Computed values

Compound, Symmetry, Case, Method, Remark, Result
Fe13Pt3(111) surface, "Amm2, No. 38", -, r²SCAN, -, surface energy 2.26 J/m2
LiVSiS3, P-31m, -, r²SCAN+rVV10, -, shear modulus 39 GPa; Young's modulus 95 GPa
lanthanum dioxide carbonate, "C2/c, No. 15", -, r²SCAN+D4, -, net magnetic moment 0.00 μB/atom
Pt11Ge6, "Imm2, No. 44", -, r²SCAN, -, formation energy -0.37 eV/atom
rutile tin(IV) oxide, "P42/mnm, No. 136", -, "derived from HSE06, and from the study of self-trapping (r²SCAN, with the carrier's self-interaction removed), with any spin-orbit correction", -, "calculated band gap, with any spin-orbit shift, less the depth of the self-trapped hole's level 1.82 eV"
Hf3ReSi3, "Cmcm, No. 63", -, r²SCAN, -, bulk modulus 184 GPa
WMo2C3, "P-62m, No. 189", species: O2 Si SiC, r²SCAN, -, energy given off on taking up O2 6.03 eV per molecule; mass that the first step takes up as O2 10.6 %; energy given off on taking up solid Si 0.58 eV per Si atom; mass that the first step takes up as Si 21.8 %; energy given off on taking up solid SiC 0 eV per formula unit of SiC; mass that the first step takes up as SiC 0.00 %
LiCaLaTeO6(10-2) surface, "Pc, No. 7", -, r²SCAN, -, surface energy 0.99 J/m2
K3Gd3O5NH(111) surface, "C2/m, No. 12", -, r²SCAN, -, surface energy 0.59 J/m2
Tl2TiF6, "P-3m1, No. 164", -, r²SCAN, -, volume 16.1 Å³/atom
Nb2HgC(0001) surface, "P-3m1, No. 164", -, r²SCAN, "on (0001), next to Hg", energy of H2O's fragments side by side in r2SCAN 0.96 eV
Zn3GaAl5Se10S2, C2, -, r²SCAN+rVV10, -, bulk modulus 48 GPa
Li3Cu3Zn2Al6SeS13, "P1, No. 1", phosphorus-on-sulfur substitution (P_S), "r²SCAN, against HSE06's band edges", -, "defect's deepest level, from the nearer band edge 1.36 eV; dopant acceptor level above the valence-band top 1.36 eV"
Ta2Te2O9(100) surface, "Pbcn, No. 60", -, r²SCAN, -, surface energy 0.46 J/m2
AgCuVO4, "Pnma, No. 62", -, HSE06, -, calculated least direct gap 3.01 eV
HgTa2PS2, "P-6m2, No. 187", -, r²SCAN, -, density 9.07 g/cm³; cohesive energy 5.21 eV/atom; states at Fermi level 0.356 per eV per atom